A neutral S vacancy (site 2 of 3) in 6H-ZnS [P63mc] (36-atom cell) was studied in DFT-PBE, where its average outward movement of the atoms coordinating the defect site equals -0.154 Å and its largest displacement magnitude among host-lattice atoms equals 0.776 Å.
The neutral lanthanum vacancy (V_La) in CsLaZnTe3 [Cmcm] (36 atoms/cell) was studied in DFT-PBE, where its average outward movement of the atoms coordinating the defect site equals -0.238 Å and its largest displacement magnitude among host-lattice atoms equals 0.427 Å.
Within DFT-PBEsol, the neutral aluminum vacancy (V_Al) (site 2 of 3) in Ti3Al3Si2C4 [P3m1] (48 atoms/cell) is found to have an average outward movement of the atoms coordinating the defect site of 0.051 Å and a largest displacement magnitude among host-lattice atoms of 0.153 Å.
The neutral boron vacancy (V_B) (site 1 of 2) in β-molybdenum diboride [R-3m] (24 atoms/cell) was studied in DFT-r2SCAN, where its average outward movement of the atoms coordinating the defect site equals 0.099 Å and its largest displacement magnitude among host-lattice atoms equals 0.102 Å.
A neutral Se-on-Te antisite (site 2 of 3) in WMoSeTe3 [P3m1] (24-atom cell) was studied in rev-vdW-DF2, where its average outward movement of the atoms coordinating the defect site equals -0.045 Å and its largest displacement magnitude among host-lattice atoms equals 0.045 Å.
The neutral chromium vacancy (V_Cr) in CaCrF4 [I4/mcm] (24 atoms/cell) was studied in DFT-r2SCAN, where its average outward movement of the atoms coordinating the defect site equals 0.326 Å and its largest displacement magnitude among host-lattice atoms equals 0.937 Å.
Within DFT-r2SCAN, the neutral potassium vacancy (V_K) in cubic potassium metatantalate (35 atoms/cell) is found to have an average outward movement of the atoms coordinating the defect site of 0.028 Å and a largest displacement magnitude among host-lattice atoms of 0.030 Å.
A neutral Zr vacancy in ZrMoN2 [P-6m2] (36-atom cell) was studied in DFT-PBEsol, where its average outward movement of the atoms coordinating the defect site equals 0.063 Å and its largest displacement magnitude among host-lattice atoms equals 0.073 Å.
The neutral lanthanum vacancy (V_La) in lanthanum yttriate (LaYO3) [P3m1] (30 atoms/cell) was studied in DFT (LDA), where its average outward movement of the atoms coordinating the defect site equals 0.273 Å and its largest displacement magnitude among host-lattice atoms equals 0.615 Å.
Within DFT-r2SCAN, the neutral arsenic vacancy (V_As) in K2GeAs2 [Ibam] (30 atoms/cell) is found to have an average outward movement of the atoms coordinating the defect site of -0.103 Å and a largest displacement magnitude among host-lattice atoms of 0.312 Å.
The neutral oxygen vacancy (V_O) (site 2 of 2) in silicon(IV) oxide (SiO2) [P213] (24 atoms/cell) was studied in DFT-r2SCAN, where its average outward movement of the atoms coordinating the defect site equals -0.358 Å.
A neutral Sb vacancy in Sb2Te3 [R-3m] (35-atom cell) was studied in PBE+D3(BJ), where its average outward movement of the atoms coordinating the defect site equals -0.050 Å and its largest displacement magnitude among host-lattice atoms equals 0.147 Å.
Within r²SCAN+D3(BJ), the neutral tungsten vacancy (V_W) (site 2 of 3) in ordered W0.75Mo0.25S2 [Pmm2] (24 atoms/cell) is found to have an average outward movement of the atoms coordinating the defect site of 0.019 Å and a largest displacement magnitude among host-lattice atoms of 0.096 Å.
Within DFT-PBEsol, the neutral gold vacancy (V_Au) in SrAu2O4 [I41/a] (28 atoms/cell) is found to have an average outward movement of the atoms coordinating the defect site of 0.178 Å and a largest displacement magnitude among host-lattice atoms of 0.270 Å.
Within DFT-PBEsol, the neutral selenium vacancy (V_Se) (site 6 of 9) in ordered CdS0.1Se0.9 [P1] (40 atoms/cell) is found to have an average outward movement of the atoms coordinating the defect site of -0.275 Å and a largest displacement magnitude among host-lattice atoms of 0.801 Å.
Within DFT-PBEsol, a neutral Sn vacancy (site 5 of 5) in Sn5Si [P-3m1] (36-atom cell) is found to have an average outward movement of the atoms coordinating the defect site of -0.651 Å and a largest displacement magnitude among host-lattice atoms of 0.725 Å.
Within DFT-PBE, the neutral copper vacancy (V_Cu) in Li4AgCuBi2 [R3m] (32 atoms/cell) is found to have an average outward movement of the atoms coordinating the defect site of -0.079 Å and a largest displacement magnitude among host-lattice atoms of 0.354 Å.
Within DFT-PBEsol, the neutral germanium vacancy (V_Ge) (8-fold site) in ZrSi2-type hafnium digermanide (30 atoms/cell) is found to have an average outward movement of the atoms coordinating the defect site of -0.066 Å and a largest displacement magnitude among host-lattice atoms of 0.194 Å.
Within rev-vdW-DF2, a neutral molybdenum-on-selenium antisite defect (Mo_Se) in ordered MoS1.5Se0.5 [P-6m2] (36 atoms/cell) is found to have an average outward movement of the atoms coordinating the defect site of -0.105 Å and a largest displacement magnitude among host-lattice atoms of 0.117 Å.
Within DFT-PBEsol, the neutral cadmium vacancy (V_Cd) (site 5 of 6) in Cd3S2Se [Cm] (36 atoms/cell) is found to have an average outward movement of the atoms coordinating the defect site of -0.143 Å and a largest displacement magnitude among host-lattice atoms of 0.293 Å.
The neutral boron vacancy (V_B) in hexagonal rhenium diboride (54 atoms/cell) was studied in DFT-r2SCAN, where its average outward movement of the atoms coordinating the defect site equals -0.034 Å and its largest displacement magnitude among host-lattice atoms equals 0.044 Å.
Within DFT-PBE, a neutral niobium-on-tantalum antisite defect (Nb_Ta) in TaNb2C3 [P-3m1] (24 atoms/cell) is found to have an average outward movement of the atoms coordinating the defect site of 0.010 Å and a largest displacement magnitude among host-lattice atoms of 0.012 Å.
Within r²SCAN+D3(BJ), a neutral bismuth-on-selenium antisite defect (Bi_Se) in tetradymite-type Bi2Se2Te (35 atoms/cell) is found to have an average outward movement of the atoms coordinating the defect site of -0.032 Å and a largest displacement magnitude among host-lattice atoms of 0.111 Å.
Within DFT-r2SCAN, the neutral arsenic vacancy (V_As) (site 2 of 5) in ordered InP0.375As0.625 [Pm] (32 atoms/cell) is found to have an average outward movement of the atoms coordinating the defect site of -0.179 Å and a largest displacement magnitude among host-lattice atoms of 0.560 Å.
A neutral Na-on-Li antisite in NaLiNb2O6 [R3] (40-atom cell) was studied in DFT-PBEsol, where its average outward movement of the atoms coordinating the defect site equals 0.076 Å and its largest displacement magnitude among host-lattice atoms equals 0.133 Å.
A neutral silicon-on-carbon antisite defect (Si_C) (site 4 of 6) in TiSi5C6 [P3m1] (48 atoms/cell) was studied in DFT-PBEsol, where its average outward movement of the atoms coordinating the defect site equals 0.239 Å and its largest displacement magnitude among host-lattice atoms equals 0.290 Å.
Within DFT-PBEsol, the neutral tellurium vacancy (V_Te) in tin ditelluride (SnTe2) [I41/amd] (24 atoms/cell) is found to have an average outward movement of the atoms coordinating the defect site of 0.176 Å and a largest displacement magnitude among host-lattice atoms of 0.299 Å.
The neutral gallium vacancy (V_Ga) in Hf6FeGa2 [P-62m] (27 atoms/cell) was studied in DFT-PBEsol, where its average outward movement of the atoms coordinating the defect site equals -0.030 Å and its largest displacement magnitude among host-lattice atoms equals 0.201 Å.
The neutral aluminum vacancy (V_Al) (site 3 of 5) in NbWAl10 [P312] (36 atoms/cell) was studied in DFT-PBE, where its average outward movement of the atoms coordinating the defect site equals -0.023 Å and its largest displacement magnitude among host-lattice atoms equals 0.131 Å.
Within DFT (LDA), the neutral titanium vacancy (V_Ti) in Ti2CN [R-3m] (28 atoms/cell) is found to have an average outward movement of the atoms coordinating the defect site of 0.073 Å and a largest displacement magnitude among host-lattice atoms of 0.092 Å.
Within r²SCAN+D3(BJ), the neutral tellurium vacancy (V_Te) in ordered GaTe0.5Se0.5 [P63mc] (32 atoms/cell) is found to have an average outward movement of the atoms coordinating the defect site of -0.237 Å and a largest displacement magnitude among host-lattice atoms of 0.250 Å.
Within PBE+D3(BJ), a neutral sulfur-on-selenium antisite defect (S_Se) in selenium disulphide (SeS2) [C2] (24 atoms/cell) is found to have an average outward movement of the atoms coordinating the defect site of -0.077 Å and a largest displacement magnitude among host-lattice atoms of 0.084 Å.